Calculated properties

SiC (F-43m, #216), uniaxial strain εzz, z ⊥ (110), εxx = εyy = εxy = 0 by r2SCAN → ΔV/V0 at 1.2% tensile strain 1.2 %, ΔV/V0 at 3% tensile strain 3.0 %, ΔV/V0 at 6% tensile strain 6.0 %, ΔV/V0 at 9% tensile strain 9.0 %, ΔV/V0 at 12% tensile strain 12.0 %, ΔV/V0 at 15% tensile strain 15.0 %
interstitial H in amorphous In-Ga-Sn oxide (In:Ga:Sn = 4:1:1) by DD-PBE0 (remark: a learned potential made the glass; not checked against measurements; some of its traps are shallow in r2SCAN, and may ionise in a larger cell) → standard deviation over sites of the Fermi level at which charge states +1 and -1 have equal formation energy 0.31 eV, σ of ε(+1/-1) over sites, after any downhill hop at each charge 0.29 eV
clean anatase TiO₂(101), Mo atom (bonded to 6 C) of intact adsorbed Mo(CO)6, at a coverage of 0.86/nm² by PBEsol ΔSCF on r²SCAN+rVV10 geometries (remark: not checked against measurements; less sure for a transition metal in a compound) → Mo 3d5/2 binding energy shift referenced to Mo bonded to 6 C in gaseous molybdenum hexacarbonyl -0.32 eV
surface step Si₃H₈(ads) → SiH₃SiH₂(ads) + SiH₃(ads) on Co/Si-terminated CoSi(100) with a preadsorbed acac coverage of 2.6 nm⁻², 1.56 nm² cell, acac: acetylacetonate by harmonic transition-state theory on r²SCAN+rVV10//rev-vdW-DF2 (remark: the same calculation in rev-vdW-DF2 missed its lab check on clean surfaces' barriers; the slab's lower magnetic state isn't used) → log10 of the reverse rate coefficient in s⁻¹ per surface site at 300 °C, for unit coverages of the reacting species 7.0, log10 γ (reaction probability per gas-phase collision with the surface, no blocking by the layer, 300 °C) -0.4
Co (Fm-3m, #225), Mn-N pair (Mn on Co's site and interstitial N), supercell of 108 sites, pair distance 3.07 Å, 3 shared host neighbours, N with 6 neighbouring Co by r2SCAN → relaxation volume change ΔV_rel on pairing 0.0 Å^3, largest displacement among the host lattice atoms 0.12 Å, net Bader charge of manganese 0.51 e, minimum Mn-Co distance 2.51 Å, off-center displacement of Mn 0.03 Å, net Bader charge of nitrogen -1.21 e
non-crystalline In–Ga–Zn oxide with [In]:[Ga]:[Zn] = 1:1:2, Zn atom (neighbours O at 1.92, 2.12 and 2.13 Å; H at 1.72 Å; nearest metal Zn at 2.97 Å; 1.72 Å from the defect) at an O vacancy with one H 4.3 Å away (charge -1; as H on metal; the missing O was bonded to 2 In and 2 Zn; the metals nearest to the vacant site are In at 1.7 Å, Zn at 1.9 Å, Zn at 2.0 Å, Zn at 2.6 Å and Zn at 3.3 Å) by LAK ΔSCF on r²SCAN geometries (remark: not checked against measurements; a learned potential made the glass; it may ionize in a larger cell; metals trap two of the electrons, and in HSE06 such forms are almost never as stable as charge +1; includes a lasting rearrangement of the glass; without the cell's charged background, about 0.2 eV higher per unit of positive charge) → Zn 2p core-level shift (CLS) from the mean Zn binding energy in the pristine film -0.14 eV
rocksalt-structured AlN with 8.33% of its cation sites taken by Li and 8.33% by V, stress-free, Al₄₀Li₄V₄N₄₈ SQS supercell, one configuration by r²SCAN+rVV10 → cell volume divided by the number of cation sites 16.63 Å^3
amorphous In-Ga-Zn oxide (In:Ga:Zn = 2:1:3), Zn atom (bonded to 4 O; 3.32 Å from the defect) at an O vacancy (charge +2; the missing O was bonded to 3 In and 1 Zn; nearest metals In at 2.3 Å, In at 2.3 Å, In at 2.4 Å, Zn at 2.8 Å and Zn at 3.3 Å) by LAK on r²SCAN geometries (remark: such values missed their lab check; a learned potential made the glass) → ⁶⁷Zn quadrupole coupling C_Q (eQV_zz/h) 29.4 MHz
pristine Al(111), ordered monolayer of the sulfonic acid C10H5F17O3S (R-SO3H → RSO3* + ½ H2, R = 1H,1H,2H,2H-perfluorodecyl), 2.42 molecules per square nanometre, with 1 in the computational cell by r²SCAN+rVV10 on rev-vdW-DF2 geometries (remark: not checked against measurements; a thicker slab binds a little more weakly) → ΔE_rxn per molecule (vs uncoated surface + gas, negative if favourable) -2.76 eV
protonolysis reaction Ru(OH)Cl₃(g) + H₂O(g) → Ru(OH)₂Cl₂(g) + HCl(g) by transition-state theory with Eckart tunneling on PBE0-D3(BJ)//ωB97X-D3(BJ) (remark: the same calculation in ωB97M-V missed its lab check on rates) → log₁₀ of the second-order rate constant (cm³ molecule⁻¹ s⁻¹) in the infinite-pressure limit at 100 °C -14.4, log₁₀ of the second-order rate constant (cm³ molecule⁻¹ s⁻¹) in the infinite-pressure limit at 200 °C -14.2, log₁₀ of the second-order rate constant (cm³ molecule⁻¹ s⁻¹) in the infinite-pressure limit at 300 °C -14.1, log₁₀ of the second-order rate constant (cm³ molecule⁻¹ s⁻¹) in the infinite-pressure limit at 400 °C -14.0
In-Zn-O in the amorphous phase (In:Zn at. ratio 1:1), Zn atom (bonded to 4 O; 2.13 Å from the defect) at an O vacancy (charge +2; the missing O was bonded to 1 In and 2 Zn; nearest metals Zn at 2.1 Å, Zn at 2.1 Å, In at 2.5 Å, In at 3.4 Å and Zn at 3.5 Å) by LAK on r²SCAN geometries (remark: such values missed their lab check; a learned potential made the glass) → ⁶⁷Zn quadrupole coupling C_Q (eQV_zz/h) -18.0 MHz
zinc-blende InAs (F-43m), Pb on In's site, charge +1, no free-carrier scattering, 1e20 defects/cm³ by r²SCAN + T-matrix and Boltzmann transport (remark: this method missed its lab check on dopants that give free carriers; the defect's scattering is probably a little low; the host's gap nearly or wholly closes in this functional) → LTC at 300 K with the defect modelled solely by changes in interatomic force constants 22.6 W/mK
amorphous Ta2O5 with 4.7 OH per nm², intact adsorbed HfCl4, coverage 0.79 per nm² by r²SCAN on r²SCAN+rVV10 geometries (remark: one small patch, and a learned potential made the glass; the surface is metastable, as it has a lower form) → ΔVL on adsorption with respect to the adsorbate-free substrate 1.44 eV
diffusion of the pair of substitutional Cu and a vacancy on Si sites along the (110) twin boundary in MnP-type NiSi by PBEsol (remark: not checked against measurements; a path might leave an antisite behind) → migration barrier Em, [001] direction 1.52 eV, migration barrier Em, [1-10] direction 1.52 eV, lowest-direction migration energy relative to bulk 0.38 eV, migration barrier in the easiest direction minus the bulk's, plus the segregation energy -1.04 eV
Ga₂O₃ in the amorphous phase, Ga atom (bonded to 4 O; 3.53 Å from the defect) (the higher in coupling of 2 such) at an O vacancy (charge +2; the missing O was bonded to 4 Ga; nearest metals Ga at 2.1 Å, Ga at 2.1 Å, Ga at 2.3 Å, Ga at 2.4 Å and Ga at 3.1 Å) by HSE06 on r²SCAN geometries (remark: such values missed their lab check; a learned potential made the glass) → gallium-71 quadrupolar coupling C_Q 16.9 MHz
Ga₇AlAs₈ (F-43m, #216), Na_{Ga}, ordered alloy, 24g site, 4 As neighbours at a mean 2.46 Å by r2SCAN → shortest Na–As bond length, q = -1 2.64 Å, Na dopant offset from the lattice site at q = -1 0.47 Å
monoclinic ZrO2 (P21/c), interstitial Zr, net spin 0 μB at charge +4 and 1 μB at charge +3 by HSE06 (remark: an unsure charge correction; the host also self-traps holes; such barriers missed their lab check, and real ones can be far lower) → classical hole trapping barrier from configuration-coordinate potential energy curves, defect charge +3 before capture 1.53 eV, Marcus barrier for hole capture in charge state +3 1.35 eV
reaction Ti(CH3)Cl3* → TiCl3* + CH3* on Si-terminated C54-TiSi2(111) precovered with 8.8 CH3 per nm², lateral cell area: 1.36 nm² by r²SCAN+rVV10//rev-vdW-DF2 (remark: the same calculation in rev-vdW-DF2 missed its lab check on clean surfaces' barriers; the surface itself rearranges; the layer rearranges into a higher form than its reference, and a lower one may exist; may include a further rebuilding of the surface; only an estimate, as no saddle converged; it binds differently on the clean surface) → ETS(covered) − ETS(clean), both relative to the gas phase 2.62 eV
the aqueous cleavage of the Si-Si bond of SiF3-Si(GeH3)3 (a cluster model of SiGe) by water, 3 further explicit waters, in pure water, associative path by PBE0-D3(BJ)/SMD//B3LYP-D4 (remark: this method missed its lab check; the change with temperature is unreliable) → decadic logarithm of the Eyring–Polanyi rate per bond in s⁻¹ at 80 °C in neat water -0.1, decadic logarithm of the Eyring–Polanyi rate per bond in s⁻¹ at 160 °C in neat water 0.6
pristine Ru(0001), Ta atom (bonded to 4 N, and to Ru of the surface) of intact adsorbed Ta(NtBu)(NEt2)3, at a coverage of 0.63/nm² by r²SCAN ΔSCF on r²SCAN+rVV10 geometries (remark: its lab check passed, but had no case like this; its calibration, in a metal, may not carry over; less sure for a transition metal in a compound) → Ta 4f7/2 binding energy (referenced to the Fermi level, calibrated to one measured line) 23.52 eV
loss of C₂H₅ from adsorbed Al(C₂H₅)₃, giving Al(C₂H₅)₂* and C₂H₅*, on Al-terminated RuAl(100) already carrying 1.9 PF₃ per nm², lateral cell area: 1.07 nm² by optB88-vdW//rev-vdW-DF2 (remark: the same calculation in rev-vdW-DF2 missed its lab check on clean surfaces' barriers; an adsorbed state may be short-lived; no saddle, and the path may rise further) → barrier along the proposed path, relative to the adsorbed reactant 0.50 eV
aqueous speciation reaction [Hf(OH)₄(H₂O)₂] + C₄H₇NO₄ = [Hf(C₄H₆NO₄)(OH)₃(H₂O)₂] + H₂O, ligand, in any protonation state: L-aspartate by PBE0-D3(BJ)/SMD//B3LYP-D4 with no outer waters (remark: not checked against measurements, and ωB97M-V/SMD's mean absolute error on binding constants is 9.3 log units) → decadic logarithm of Keq at 25 °C 7.9
non-crystalline In–Ga–Zn oxide with [In]:[Ga]:[Zn] = 3:1:2, Ga atom (bonded to 4 O; 3.55 Å from the defect) at an O vacancy with one H 4.4 Å away (charge -1; as H on metal; the missing O was bonded to 3 In; the metals nearest to the vacant site are In at 1.5 Å, In at 2.2 Å, Ga at 2.5 Å, In at 2.7 Å and In at 3.5 Å) by r2SCAN (remark: not checked against measurements; a learned potential made the glass; it may ionize in a larger cell; metals trap two of the electrons, and in HSE06 such forms are almost never as stable as charge +1; includes a lasting rearrangement of the glass; without the cell's charged background, about 0.2 eV higher per unit of positive charge; with the core hole its sign may differ) → ΔEB(Ga 1s, initial state) with respect to the pristine-film Ga average 0.10 eV, initial-state ΔBE(Ga 1s) vs. the same atom without the defect 0.11 eV
GaAs(110) clean surface, reaction Ga(C2H5)3(g) → Ga(C2H5)2* + C2H5* (dissociative adsorption; Ga(C2H5)2 goes to the As atom and C2H5 to the Ga atom) at two top atoms that face each other across a trough (bare Ga and bare As), lateral cell area of 1.35 nm² by rev-vdW-DF2//r²SCAN+rVV10 (remark: r2SCAN+rVV10 missed its lab check on barriers) → Ea from the adsorbed state 0.04 eV, TS energy vs. separated reactants -1.02 eV, backward reaction barrier 0.18 eV, overall barrier height, largest energy difference between any state and a later, higher one 0.04 eV